r²SCAN run on hexagonal YNi6Ga4 (P-6m2) finished: ΔHf = -0.4 eV per atom
r²SCAN run on tetragonal ordered Ba0.8Sr0.2O2 (I4/m) finished: bulk modulus B = 78 GPa